{"compound": "amorphous SiO2 with 4.1 OH per nm²", "system": "reaction [C4H7O2]* + MoO2Cl2 → Cl* + [C4H7O2]MoO2Cl at a full inhibitor layer of butanoic acid (bound by nPrCOOH + OH* → C4H7O2* + H2O; 3.4 per nm²), 1.45 nm² cell", "method": "ωB97M-V//r²SCAN+rVV10", "remark": "not checked against measurements; one patch of a glass that a learned potential made; the slab has a lower form", "ΔE‡ relative to the separated reactants [eV]": 1.04, "energy barrier with respect to the adsorbed state [eV]": 1.89, "E(adsorbed products) − E(separated reactants) [eV]": -0.54, "reaction energy from the separated reactants to the separated products [eV]": 0.58}
{"compound": "NiGa", "space_group": "Pm3̄m", "system": "shear displacement by [001] across the (110) plane", "method": "r²SCAN", "remark": "not checked against measurements", "unstable stacking-fault energy, also relaxed sideways [mJ/m²]": 402, "u_max/u_slip on the γ-line, relaxed both normal to the plane and sideways": 0.73}
{"compound": "RhAl", "space_group": "Pm3̄m", "system": "free-standing (110) slab, 1.05 nm thick,, 5 atomic layers thick, top surface covered by an ordered chlorine overlayer at 8 atoms nm⁻²", "method": "RPBE on rescaled r²SCAN geometries", "remark": "not checked against measurements; the adsorbed atoms are so close that they probably repel and overlap", "E_ads per Cl atom (vs. ½ Cl₂, negative = exothermic, ZPE excluded) [eV]": -1.41}
{"compound": "Al–O bond rupture by aqueous H₃PO₄ attack on aluminum silicate modeled as the [Al(OH)₃–OSi(OH)₃]⁻ cluster", "system": "explicit solvation by 3 further H2O, 1 mol dm⁻³ etchant, mechanism in which the metal first coordinates the new ligand", "method": "PBE0-D3(BJ)/SMD//B3LYP-D4", "remark": "this method missed its lab check; includes the metal's uptake of water; the metal may hold too few waters; forms with a further bridge, which can be much lower, were left out", "relative Gibbs energy of the post-reaction complex (25 °C, separated reactants as zero) [kJ/mol]": -30.7}
{"compound": "planar-constrained hexagonal h-AlN with 33.3% of the cations replaced by Lu", "system": "epitaxially strained to the (0001) plane of the wurtzite phase at +2% biaxial strain, single Al₃₂Lu₁₆N₄₈ SQS", "method": "HSE06 on r²SCAN+rVV10 geometries", "remark": "not checked against measurements", "energy difference from the wurtzite film, E − E_film(wurtzite) [meV per formula unit]": 219.6}
{"compound": "SiF₃CH₃* fragmentation step giving CH₃* + SiF₃* on a NiSi(111) slab with an Ni/Si mixed termination", "method": "harmonic transition-state theory on RPBE//rev-vdW-DF2", "remark": "the reactant is unbound in this method, so this means little", "log₁₀ of the forward rate constant k_f (s⁻¹) at 200 °C": -8.3, "log₁₀ of the forward rate constant k_f (s⁻¹) at 300 °C": -4.8, "log₁₀ of the forward rate constant k_f (s⁻¹) at 400 °C": -2.4}
{"compound": "free pair of neutral potassium and lead atoms", "system": "collision treated classically, repulsive wall only, lowest state found, as a function of relative translational energy", "method": "scalar-relativistic r²SCAN", "remark": "not checked against measurements", "diffusion cross section at 100 eV [Å²]": 5.03, "diffusion cross section at 300 eV [Å²]": 3.01, "diffusion cross section at 1000 eV [Å²]": 1.60, "diffusion cross section at 3000 eV [Å²]": 0.823}
{"compound": "a-InGaZnO₄ model prepared by cooling at 3 K/ps", "system": "O atom (bonded to 2 In and 1 Zn; 3.65 Å from the defect) at an O vacancy holding one H (charge +1; as H on metal; the missing O was bonded to 2 In and 1 Zn; nearest metals Zn at 2.1 Å, In at 2.1 Å, In at 2.1 Å, Ga at 3.0 Å and Zn at 3.5 Å)", "method": "r²SCAN", "remark": "not checked against measurements; a learned potential made the glass; without the cell's charged background, about 0.2 eV higher per unit of positive charge; with the core hole its sign may differ", "O 1s binding energy shift without final-state effects, relative to the O average in the defect-free film [eV]": -0.17, "initial-state O 1s core-level binding energy shift relative to the same atom in the defect-free structure [eV]": -0.03}
{"compound": "fcc Rh(111) / Al-terminated θ-CuAl2(110) junction", "system": "listed bottom to top, 3:1 surface-cell match, strain ≤ 2.6%, close-packed rows parallel", "method": "r²SCAN", "remark": "an idealized interface", "interplanar distance across the Rh/CuAl₂ interface (Rh lower, CuAl₂ upper) [Å]": 1.66, "minimum Rh–Al distance across the lower Rh/upper CuAl₂ interface [Å]": 2.40, "minimum Rh–Cu distance across the lower Rh/upper CuAl₂ interface [Å]": 2.67}
{"compound": "V_O near the a-HfO₂/a-Al₂O₃ interface", "system": "0.9 Å into the amorphous HfO2 from interface 1, total charge 0, reaction: among the atoms of the O vacancy + H2, a step that breaks Hf-H, Hf-H and Al-H and forms Hf-H, Hf-H and Al-H", "method": "RPBE + transition-state theory with a kT/h prefactor", "remark": "one path at one site in one model; a more direct path may be much lower; not checked against measurements", "log10 of the ZPE-corrected forward rate constant in s⁻¹ at 125 °C": -8.0, "log10 of the ZPE-corrected forward rate constant in s⁻¹ at 400 °C": 0.8, "common logarithm of the zero-point-corrected back-reaction rate in s⁻¹ at 125 °C": -8.0, "common logarithm of the zero-point-corrected back-reaction rate in s⁻¹ at 400 °C": 0.8}
{"compound": "the reaction 2 Ru(CO)5(g) + 3 SiH4(g) → Ru2Si3(s) + 10 CO(g) + 6 H2(g)", "method": "rev-vdW-DF2", "remark": "this method missed its lab check, putting depositions too far uphill", "electronic energy of reaction [eV]": 3.23, "Gibbs reaction energy at 200 °C, all gases at 1 bar each [eV]": -4.14, "Gibbs reaction energy at 300 °C, all gases at 1 bar each [eV]": -5.53, "Gibbs reaction energy at 400 °C, all gases at 1 bar each [eV]": -6.92}
{"compound": "hydroxylated m-ZrO₂(1̄11), bridging OH coverage 4.5 nm⁻²", "system": "reaction O-H* + MoCl5 → O-MoCl4* + HCl at a full inhibitor layer of aniline (bound by aniline + OH* → C6H6N* + H2O; 2.3 per nm²), surface cell area 1.33 nm²", "method": "HSE06-D3(BJ)//r²SCAN+rVV10", "remark": "not checked against measurements", "E(adsorbed products) − E(separated reactants) [eV]": -1.81}
{"compound": "[Cu(C₂H₆O₂)(H₂O)₅]2+ cation in aqueous media", "system": "octahedral, doublet, ligand bound by 1 alcohol OH, protonated at alcohol O and coordinated alcohol O; ligand, in any protonation state: ethylene glycol", "method": "ωB97M-V/SMD//B3LYP-D4 with 12 explicit outer waters", "remark": "a species often fell apart among outer waters", "net IAO charge on the outer-sphere waters [e]": 0.52}
{"compound": "clean (110) surface of molybdenum", "system": "reaction [C5H7O2]* + Ru(tmm)(CO)3 → [C5H7O2]Ru(tmm)(CO)2* + CO (Ru(tmm)(CO)3 = tricarbonyl(trimethylenemethane)ruthenium) at a full inhibitor layer of acetylacetone (enol) (bound by Hacac → C5H7O2* + ½ H2; 3.3 per nm²), less one molecule per cell,, surface cell area 1.54 nm²", "method": "rev-vdW-DF2//r²SCAN+rVV10", "remark": "not checked against measurements", "E(adsorbed products) − E(separated reactants) [eV]": -0.08, "reaction energy from the separated reactants to the separated products [eV]": 0.04}
{"compound": "clean Si(001)-(2×1) surface", "system": "band of the Si-H stretch of SiH bonded to three Si (one mode per cell) at the reacting site after the step SiHCl3(g) → SiCl3* + H* (at the two atoms of one dimer (bare Si and bare Si)), 2.4 nm² surface cell", "method": "r²SCAN+rVV10", "remark": "the product may have lower forms", "mean length of the bonds involved in the stretch [Å]": 1.491, "Cartesian spring constant between the bonded atoms along the internuclear axis [eV/Å²]": 16.3}
{"compound": "Se on Mo's site in free-standing monolayer MoSSe (Janus 2H)", "method": "r²SCAN+rVV10+SOC", "remark": "such values missed their lab check", "double acceptor level (1-/2-) above E_v [eV]": 2.22, "double acceptor level (1-/2-) below E_c [eV]": -0.62, "charge-state transition energy E(-1/-2) on the absolute vacuum scale [eV]": -3.59}